- Rb2BeSiTe2Se2 (space group Fdd2): r²SCAN+rVV10 bulk modulus 15 GPa